DFT results

Crystal; Symmetry; System; Method; Remark; Result
Ba4C2CuNaO10; I-42m; at 6 GPa; MGGAC; -; calculated Eg 1.74 eV
HfTi2S6; C2/m; -; MS2; doubtful: it includes the strain energy of another functional's geometry; E_f -1.51 eV/atom